## the aqueous cleavage of the Si-N bond of Si(NH2)2F-NHSiH3 (a cluster model of silicon nitride) by HF2⁻, no further explicit waters, etchant at 1 mol/L, associative path
r²SCAN-D4/SMD//B3LYP-D4 results
remark: this method missed its lab check; with so few waters the separated reactants lie too high, so the etchant seems too reactive
Gibbs free energy of the product complex relative to the separated reactants at 25 °C: -51.1 kJ/mol

## the aqueous cleavage of the Si-O bond of Si(OH)2F-OSiH3 (a cluster model of SiO2) by water (helped by NH4⁺), 3 further explicit waters, etchant at 1 mol/L, associative path
PBE0-D3(BJ)/SMD//B3LYP-D4 results
remark: this method missed its lab check
Gibbs free energy of the product complex relative to the separated reactants at 25 °C: 26.7 kJ/mol

## the aqueous cleavage of the Sn-O bond of Sn(OH)3-OGa(OH)2(H2O) (a cluster model of an oxide of In, Ga, Zn or Sn, such as IGZO or ITO) by oxalic acid, 3 further explicit waters, etchant at 1 mol/L, a path on which the metal first binds the new group
r²SCAN-D4/SMD//B3LYP-D4 results
remark: this method missed its lab check; includes the metal's uptake of water; the metal may hold too few waters; forms with a further bridge, which can be much lower, were left out
Gibbs free energy of the product complex relative to the separated reactants at 25 °C: -114.3 kJ/mol

## the aqueous cleavage of the Si-C bond of SiF3-CH(SiH3)2 (a cluster model of SiC or SiCO) by HF2⁻, 3 further explicit waters, etchant at 1 mol/L, associative path
ωB97M-V/C-PCM//B3LYP-D4 results
remark: this method missed its lab check
Gibbs free energy of the product complex relative to the separated reactants at 25 °C: -110.8 kJ/mol

## aqueous cleavage of the Si-N bond of Si(OPO(OH)2)(OH)2-NHSiH3 (a cluster model of nitride in phosphoric acid) by HF2⁻, 3 additional explicit water molecules, 1 M etchant, associative mechanism
PBE0-D3(BJ)/SMD//B3LYP-D4 results
remark: this method missed its lab check
Gibbs free energy of the product complex relative to the separated reactants at 25 °C: -79.7 kJ/mol

## HF2⁻-mediated Ge–O bond scission in the GeO2 model cluster GeCl(OH)2-OGeH3 in water, 3 additional explicit water molecules, 1 M etchant, associative mechanism
ωB97M-V/C-PCM//B3LYP-D4 results
remark: this method missed its lab check
Gibbs free energy of the product complex relative to the separated reactants at 25 °C: -12.7 kJ/mol

## reaction of Si(OH)3–OSiH3 (model compound for SiO2) with H3PO4 and the H3O⁺ ion that cleaves the Si–O linkage in water, associative route in 1 M pre-associated etchant with 3 extra explicit solvent waters
r²SCAN-D4/SMD//B3LYP-D4 results
remark: this method missed its lab check
Gibbs free energy of the product complex relative to the separated reactants at 25 °C: 22.7 kJ/mol

## aqueous cleavage of the Hf-O bond of Hf(OH)3-OY(OH)2(H2O) (a cluster model of doped or mixed HfO2) by HF with H3O⁺, pathway with the new ligand coordinating to the metal first, 3 additional explicit waters, preformed etchant complex at 1 mol/L
ωB97M-V/C-PCM//B3LYP-D4 results
remark: this method missed its lab check; includes the metal's uptake of water; the metal may hold too few waters; forms with a further bridge, which can be much lower, were left out
Gibbs free energy of the product complex relative to the separated reactants at 25 °C: -232.2 kJ/mol